Calculated properties

When a C atom (in CH3O; bonded to 3 H and O) of the adsorbed product of the step MeOH → OMe* + H* (MeOH dissociates at a bond to H) on Ru(0001) surface with a 1/4 ML p(2×2) oxygen adlayer in hcp hollow sites (adsorption density 0.99 nm⁻²) is calculated with PBEsol ΔSCF on r²SCAN+rVV10 geometries (remark: not checked against measurements; the product may have lower forms), the core-level C 1s binding-energy shift (relative to C bonded to 3 H and O in gaseous MeOH, after adding the adsorbate-free surface's work function) is -1.44 eV.

We ran HSE06 ΔSCF on r²SCAN+rVV10 geometries on a C atom (in C2H6Al; bonded to 3 H and Al; C-Al 1.98 Å) of the adsorbed product of the step O-H* + AlMe3 → O-AlMe2* + CH4 on hydroxylated m-HfO2(-111) termination (per nm²: 2.3 terminal OH, 2.3 μ-OH, 2.3 H2O) (adsorption density 0.76 nm⁻²) (remark: not checked against measurements; the product may have lower forms) and found that its ΔEB(C 1s) relative to gaseous Me3Al (reference C bound to 3 H and Al) is -1.24 eV.

When a C atom (bonded to 3 H and C) of intact adsorbed EtSH on bare Pd(111) surface (adsorption density 0.95 nm⁻²) is calculated with PBEsol ΔSCF on r²SCAN+rVV10 geometries (remark: not checked against measurements), the core-level C 1s binding-energy shift (relative to C bonded to 3 H and C in gaseous EtSH, after adding the adsorbate-free surface's work function) is -0.92 eV.

When a C atom (in C12H33HfN4; bonded to 3 H and C; one of 4 alike) of reacted Hf(NEtMe)4 (turned into C12H33HfN4 (with H from the slab, on Ga and O)) on amorphous InGaZnO4 with 6.9 OH groups/nm² (adsorption density 0.43 nm⁻²) is calculated with PBEsol ΔSCF on r²SCAN+rVV10 geometries (remark: not checked against measurements; one small patch, and a learned potential made the glass; the surface is metastable, as it has a lower form; other products may be lower), the C 1s core-level shift vs. C bound to 3 H and another C in gas-phase TEMAH is -0.42 eV.

We ran PBEsol ΔSCF on r²SCAN+rVV10 geometries on a C atom (in a molecule with no bond to the surface; bonded to H, 2 C and Hf; one of 8 alike) of intact adsorbed Hf(MeCp)2Me(OMe) on amorphous SiO2 with 4.1 OH groups/nm² (adsorption density 0.69 nm⁻²) (remark: not checked against measurements; one small patch, and a learned potential made the glass; the surface is metastable, as it has a lower form) and found that its core-level C 1s binding-energy shift (relative to C bonded to H, 2 C and Hf in gaseous Hf(MeCp)2Me(OMe), a mean over 8 such atoms) is 0.17 eV.

We ran r²SCAN ΔSCF on r²SCAN+rVV10 geometries on a C atom (bonded to 3 H and Si; one of 2 alike) of intact adsorbed SiMe2(NMe2)2 on bare anatase TiO2(101) (coverage 0.86 per nm²) (remark: not checked against measurements) and found that its C 1s binding energy shift relative to C bonded to 3 H and one Si in gas-phase SiMe2(NMe2)2 is 0.23 eV, its initial-state shift ΔE_init(C 1s) relative to C bonded to 3 H and Si in a free SiMe2(NMe2)2 molecule is 1.35 eV and its final-state contribution to the C 1s binding-energy shift relative to C bonded to 3 H and Si in gas-phase SiMe2(NMe2)2 is -1.12 eV.

We ran PBEsol ΔSCF on r²SCAN+rVV10 geometries on a C atom (bonded to H, C and 2 Co, and to Al of the surface) of intact adsorbed dicobalt hexacarbonyl tert-butylacetylene on pristine (0001) facet of α-phase Al2O3 (adsorption density 0.73 nm⁻²) (remark: not checked against measurements; a bond of the surface opens) and found that its core-level C 1s binding-energy shift (relative to C bonded to H, C and 2 Co in gaseous CCTBA) is 0.01 eV.

When a C atom (bonded to 2 H, N and C) of intact adsorbed AlH3(NEtMe2) on bare Cu(111) surface (adsorption density 1.14 nm⁻²) is calculated with PBEsol ΔSCF on r²SCAN+rVV10 geometries (remark: not checked against measurements; at best metastable, as a reacted form is lower; the hole is probably overscreened in this small cell), the core-level C 1s binding-energy shift (relative to C bonded to 2 H, N and C in gaseous AlH3(NEtMe2), after adding the adsorbate-free surface's work function) is -0.97 eV.

We ran PBEsol ΔSCF on r²SCAN+rVV10 geometries on a C atom (bonded to H and 2 C; one of 2 alike) of intact adsorbed Pt(MeCp)Me3 on bare NiSi (010) substrate (Pnma axes, b < a, c) (adsorption density 0.89 nm⁻²) (remark: not checked against measurements; the thin slab distorts; the surface is metastable, as it has a lower form; partly dissociated, with a bond stretched by over 18%; at best metastable, as a reacted form is lower) and found that its core-level C 1s binding-energy shift (relative to C bonded to H, 2 C and Pt in gaseous Pt(MeCp)Me3, C-C 1.43 Å, C-Pt 2.33 Å, after adding the adsorbate-free surface's work function) is -1.38 eV.

When a C atom (in C4H11NSi; bonded to 2 H, N and C) of reacted SiH3(NEt2) (split into C4H11NSi (on Mo) and 2 × H (on Mo)) on bare Mo(110) surface (adsorption density 0.89 nm⁻²) is calculated with PBEsol ΔSCF on r²SCAN+rVV10 geometries (remark: not checked against measurements; other products may be lower), the core-level C 1s binding-energy shift (relative to C bonded to 2 H, N and C in gaseous SiH3(NEt2), after adding the adsorbate-free surface's work function) is -0.85 eV.

We ran r²SCAN ΔSCF on r²SCAN+rVV10 geometries on a C atom (in C12H30HfN3; bonded to 2 H, N and C; one of 6 alike) of the adsorbed product of the step N-H* + Hf(NEt2)4 → N-Hf(NEt2)3* + HNEt2 on β-Si3N4 (0001) facet functionalized with NH2 at 6.0/nm² and NH at 6.0/nm² (adsorption density 0.67 nm⁻²) (remark: not checked against measurements; the product may have lower forms) and found that its core-level C 1s binding-energy shift (relative to C bonded to 2 H, N and C in gaseous Hf(NEt2)4, a mean over 8 such atoms) is -1.26 eV, its initial-state part of the C 1s shift (relative to C bonded to 2 H, N and C in gaseous Hf(NEt2)4, a mean over 8 such atoms) is -0.46 eV and its final-state (screening) part of the C 1s shift (relative to C bonded to 2 H, N and C in gaseous Hf(NEt2)4, a mean over 8 such atoms) is -0.80 eV.

When a C atom (bonded to 3 Si at 1.78 to 1.81 Å; 2.0 Å from the defect's centre; 5.4 Å into the 4H-SiC from the interface) at a Si vacancy (charge -2; spin moment 2 μB; 3.8 Å into the 4H-SiC from the interface) in a stack of 4H-SiC(11-20) with an overlayer of SiO2 is calculated with PBEsol ΔSCF on HSE06 geometries (remark: atoms' shifts narrowly missed their lab check; one small model of the interface; the mean of any spin-split line), the C 1s BE shift vs. the same atom without the defect is -2.32 eV.

When a C atom (bonded to 3 H and N; one of 8 alike) of intact adsorbed Zr(NMe2)4 on 0.25 ML O(fcc)/Ir(111)-(2×2) (adsorption density 0.98 nm⁻²) is calculated with RPBE ΔSCF on r²SCAN+rVV10 geometries (remark: not checked against measurements), the core-level C 1s binding-energy shift (relative to C bonded to 3 H and N in gaseous Zr(NMe2)4, a mean over 8 such atoms, after adding the adsorbate-free surface's work function) is -0.90 eV.

When a C atom (in CH3O; bonded to 3 H and O) of the adsorbed product of the step OH* + MeOH → OMe* + H2O on hydroxyl-terminated bixbyite In2O3(111) with 3.4 bridging OH groups per square nanometer (adsorption density 0.56 nm⁻²) is calculated with HSE06 ΔSCF on r²SCAN+rVV10 geometries (remark: not checked against measurements; the product may have lower forms), the C 1s XPS chemical shift from C bound to 3 H and one O in gaseous methanol is -2.05 eV.

We ran HSE06 ΔSCF on r²SCAN+rVV10 geometries on a C atom (in C5H14NOSn; bonded to 3 H and C; one of 2 alike) of the adsorbed product of the step O-Sn(iPr)(NMe2)2* + H2O → O-Sn(iPr)(NMe2)(OH)* + HNMe2 (earlier: Sn(iPr)(NMe2)3 binds at O-H and loses NMe2 as HNMe2) on hydroxylated (0001) slab of wurtzite ZnO (bridging OH: 5.6 nm⁻²) (adsorption density 0.92 nm⁻²) (remark: not checked against measurements; the slab has an unscreened polarization field; the product may have lower forms) and found that its core-level C 1s binding-energy shift (relative to C bonded to 3 H and C in gaseous Sn(iPr)(NMe2)3) is -2.24 eV.

When a C atom (in C2H5; bonded to 3 H and C, and to Ta of the surface) of reacted GaEt3 (split into C2H5Ga (on Ta), C2H5 (on Ta), C2H4 (on Ta) and H (on Ta)) on bare Ta(110) (coverage 0.81 per nm²) is calculated with RPBE ΔSCF on r²SCAN+rVV10 geometries (remark: not checked against measurements; other products may be lower), the C 1s core-level shift vs. C bonded to 3 H and C in gaseous TEGa (adsorbate-free surface work function added) is -0.40 eV.

When a C atom (in CH6AlN2; bonded to 3 H and Al) of the adsorbed product of the step N-AlMe2* + N2H4 → N-AlMe(NHNH2)* + CH4 (earlier: AlMe3 monomer binds at N-H and loses Me as CH4) on (10-10) surface of AlN with one NH2 group bound to each outermost aluminum atom and one hydrogen atom to each outermost nitrogen atom (adsorption density 1.08 nm⁻²) is calculated with r²SCAN ΔSCF on r²SCAN+rVV10 geometries (remark: not checked against measurements; the product may have lower forms), the ΔEB(C 1s) relative to gaseous Me3Al (reference C bound to 3 H and Al) is -1.62 eV, the ΔBE_initial(C 1s) vs. C bonded to 3 H and Al in AlMe3(g) is -0.34 eV and the C 1s core-level shift, final-state (screening) term, referenced to C bound to 3 H and Al in gaseous Al(CH3)3 is -1.28 eV.

We ran HSE06 ΔSCF on r²SCAN geometries on the Pt interstitial in 4H-silicon carbide (No. 186) (4H polytype, charge -2, atom: C with 3 Si at 1.80 to 1.86 Å and 1 Pt at 2.04 Å, 2.0 Å from the defect) (remark: such values missed their lab check) and found that its C 1s binding energy shift with respect to the corresponding site in the pristine bulk is -1.57 eV and its C 1s binding energy minus its site-averaged value in the defect-free lattice is -1.59 eV.

We ran RPBE ΔSCF on r²SCAN+rVV10 geometries on a C atom (bonded to H and 2 C, and to Co of the surface; one of 2 alike) of intact adsorbed CpH on clean CoSi2(111) with the surface stacking sequence Si/Co/Si (adsorption density 0.91 nm⁻²) (remark: not checked against measurements) and found that its core-level C 1s binding-energy shift (relative to C bonded to H and 2 C in gaseous CpH, C-C 1.35 to 1.46 Å, after adding the adsorbate-free surface's work function) is -1.18 eV.

When a C atom (in C4H8O; bonded to 2 H and 2 C; one of 2 alike) of reacted butanal (inserted into a surface Si-Si bond) on Si(100)-2×1 surface saturated with H–Si–Si–OH dimers, all oriented the same way within a row (adsorption density 0.85 nm⁻²) is calculated with HSE06 ΔSCF on r²SCAN+rVV10 geometries (remark: not checked against measurements; the surface is metastable, as it has a lower form; other products may be lower), the core-level C 1s binding-energy shift (relative to C bonded to 2 H and 2 C in gaseous butanal, a mean over 2 such atoms) is -1.55 eV.

When a C atom (in C9H21O3Ti; bonded to 3 H and C; one of 6 alike) of the adsorbed product of the step O-H* + Ti(OiPr)4 → O-Ti(OiPr)3* + iPrOH on hydroxylated β-Ga2O3(010) surface with 5.8 terminal and 5.8 bridging OH groups per nm² (adsorption density 0.73 nm⁻²) is calculated with PBEsol ΔSCF on r²SCAN+rVV10 geometries (remark: not checked against measurements; the product may have lower forms), the core-level C 1s binding-energy shift (relative to C bonded to 3 H and C in gaseous Ti(OiPr)4) is -0.38 eV.

We ran r²SCAN ΔSCF on r²SCAN+rVV10 geometries on a C atom (in C2H3O2; bonded to 3 H and C) of reacted acetic acid (split into C2H3O2 (on Ta) and H (on O)) on amorphous Ta2O5 with 4.7 OH groups/nm² (adsorption density 0.79 nm⁻²) (remark: not checked against measurements; one small patch, and a learned potential made the glass; the surface is metastable, as it has a lower form; other products may be lower) and found that its C 1s core-electron binding energy shift (ΔCEBE) relative to C bound to 3 H and C in an isolated AcOH molecule is -2.04 eV, its C 1s BE shift due to initial-state effects (ref. C bound to 3 H and C in AcOH vapour) is -0.65 eV and its ΔBE_final-state(C 1s) vs. C bonded to 3 H and C in AcOH(g) is -1.39 eV.

When a C atom (bonded to 2 H and 2 C) of intact adsorbed Si(nPr)Cl3 on bare W(110) surface (adsorption density 0.88 nm⁻²) is calculated with r²SCAN ΔSCF on r²SCAN+rVV10 geometries (remark: not checked against measurements; at best metastable, as a reacted form is lower), the core-level C 1s binding-energy shift (relative to C bonded to 2 H and 2 C in gaseous Si(nPr)Cl3, after adding the adsorbate-free surface's work function) is -0.88 eV, the initial-state part of the C 1s shift (relative to C bonded to 2 H and 2 C in gaseous Si(nPr)Cl3, after adding the adsorbate-free surface's work function) is 0.91 eV and the final-state (screening) part of the C 1s shift (relative to C bonded to 2 H and 2 C in gaseous Si(nPr)Cl3, after adding the adsorbate-free surface's work function) is -1.79 eV.

We ran PBEsol ΔSCF on r²SCAN+rVV10 geometries on a C atom (in C11H24HfN3; bonded to H, 2 C and Hf; one of 5 alike) of reacted HfCp(NMe2)3 (turned into C11H24HfN3 (with H from the slab, on O)) on hydroxylated (-111) surface of monoclinic ZrO2 with 4.5 bridging OH groups per nm² (adsorption density 0.75 nm⁻²) (remark: not checked against measurements; other products may be lower) and found that its C 1s XPS chemical shift vs. C bonded to H, 2 C and Hf in the free HfCp(NMe2)3 molecule is -0.21 eV.

We ran r²SCAN ΔSCF on r²SCAN+rVV10 geometries on a C atom (in C5H7O2; bonded to H and 2 C) of reacted acetylacetone (enol) (split into C5H7O2 (on Y) and H (on O)) on fluorinated bixbyite Y2O3(111) at a bridging F coverage of 3.1 nm⁻² (adsorption density 0.52 nm⁻²) (remark: not checked against measurements; other products may be lower) and found that its C 1s binding energy shift relative to C bonded to H and 2 C in gas-phase acetylacetone is -1.03 eV, its initial-state part of the C 1s shift (relative to C bonded to H and 2 C in gaseous Hacac) is 0.10 eV and its final-state (screening) part of the C 1s shift (relative to C bonded to H and 2 C in gaseous Hacac) is -1.13 eV.

When a C atom (in CH3; bonded to 3 H, and to Si of the surface) of reacted ZnMe2 (split into CH3Zn (on Ge) and CH3 (on Si)) on H/Si0.5Ge0.5(100)-(2×1) with two H per dimer, one on each atom (adsorption density 0.82 nm⁻²) is calculated with PBEsol ΔSCF on r²SCAN+rVV10 geometries (remark: not checked against measurements; one random arrangement of the alloy; other products may be lower), the core-level C 1s binding-energy shift (relative to C bonded to 3 H and Zn in gaseous ZnMe2) is -0.75 eV.

We ran HSE06 ΔSCF on r²SCAN+rVV10 geometries on a C atom (bonded to H, 2 C and Zr; one of 5 alike) of intact adsorbed ZrCp(NMe2)3 on bare GaAs (110) substrate (adsorption density 0.74 nm⁻²) (remark: not checked against measurements) and found that its carbon 1s core-level binding-energy shift relative to carbon bonded to H, 2 carbon and Zr in gaseous cyclopentadienyltris(dimethylamino)zirconium is -0.18 eV.